Calculated properties

When Fe substituting for Ru in Ba3CaRu2O9 (P-3m1) (16.7% Fe) is calculated with HSEsol (remark: doubtful: the cell isn't fully relaxed), the density of states within about 0.4 eV of the Fermi level is 0.000 states/eV per atom, the net spin moment of the cell is 0.000 μB and the largest spin moment on one atom is 2.647 μB.
We ran HSE on the point defect V_Rh^{0} (next to 4 Mg, 6 Rh and 4 Ti) in Mg-Ti-Rh compound MgTi2Rh3 (P4/mmm) (24-atom host supercell) and found that its density of states within about 0.4 eV of the Fermi level is 0.458 states/eV per atom.
When the point defect In_Pd in pyrite-type palladium difluoride (sublattice concentration 1/8) is calculated with optB88-vdW, the density of states within about 0.4 eV of the Fermi level is 0.702 states/eV per atom.
We ran BEEF-vdW on Hf substituting for Sc (8-fold site) in Sc4IrCoNi2 (R-3m) (1 in 16) and found that its density of states within about 0.4 eV of the Fermi level is 0.658 states/eV per atom.
When the La-Sc-Pt-Al compound La2ScPt4Al3 (P-4m2) is calculated with rev-vdW-DF2, the density of states within about 0.4 eV of the Fermi level is 0.727 states/eV per atom.
We ran GGA-PBEsol on iron cobalt germanide (Fe2Co3Ge) (P-3m1) and found that its density of states within about 0.4 eV of the Fermi level is 0.968 states/eV per atom, its spin polarisation near the Fermi level is -60.47 %, its shear modulus (Hill average) is 88.45 GPa, its Young's modulus (Hill average) is 233.0 GPa, its elastic constant C11 is 365.4 GPa and its elastic constant C12 is 149.7 GPa.
When the point defect B_Se^{0} (5-fold site) in Hf3BSe3 (P2_1/m) (28-atom host supercell) is calculated with LDA (remark: doubtful: the average over energy may be far from the value at the Fermi level itself, and can even change the other way), the density of states within about 0.4 eV of the Fermi level is 0.267 states/eV per atom.
When Sb3AsTe3 (C2/m) is calculated with r2SCAN+D3(BJ), the density of states within about 0.4 eV of the Fermi level is 0.151 states/eV per atom.
We ran r²SCAN on the Mn-Fe-Co-Ni compound MnFe3Co4Ni8 (Pmm2) and found that its density of states within about 0.4 eV of the Fermi level is 0.594 states/eV per atom, its spin polarisation near the Fermi level is -52.56 % and its largest spin moment on one atom is 3.505 μB.
When Hf2CSb (P6_3/mmc) is calculated with HISS, the density of states within about 0.4 eV of the Fermi level is 0.356 states/eV per atom.
We ran r²SCAN on LaPdPb (P31m) and found that its density of states within about 0.4 eV of the Fermi level is 0.399 states/eV per atom.
When the point defect Si_Sn in Au-In-Sn compound Au3In3Sn (R-3) (sublattice concentration 1/4) is calculated with HSE, the density of states within about 0.4 eV of the Fermi level is 0.334 states/eV per atom.
When the point defect Ti_Ga in Mn-Ga compound MnGa4 (R-3m) (sublattice concentration 1/24) is calculated with HISS, the density of states within about 0.4 eV of the Fermi level is 0.233 states/eV per atom, the spin polarisation near the Fermi level is 0.54 %, the net spin moment of the cell is 1.791 μB and the largest spin moment on one atom is 3.002 μB.
We ran r2SCAN+D3(BJ) on molybdenum niobium selenide (MoNbSe4) (Pmma) and found that its density of states within about 0.4 eV of the Fermi level is 0.529 states/eV per atom, its shear modulus (Hill average) is 28.69 GPa, its Young's modulus (Hill average) is 71.65 GPa and its Poisson's ratio (Hill average) is 0.248.
When the point defect Se_Sb in In5NAs3Sb (R3m) (sublattice concentration 1/4) is calculated with GGA-PBEsol, the density of states within about 0.4 eV of the Fermi level is 0.103 states/eV per atom.
When TaNb3Co2Si4 (C2) is calculated with r²SCAN, the density of states within about 0.4 eV of the Fermi level is 0.578 states/eV per atom, the shear modulus (Hill average) is 141.0 GPa, the Young's modulus (Hill average) is 350.3 GPa, the energy of mixing from Nb2CoSi2 and Ta2CoSi2 in the Immm structure is -0.826 meV/atom, the Poisson's ratio (Hill average) is 0.242 and the longitudinal speed of sound in a polycrystal is 7.111 km/s.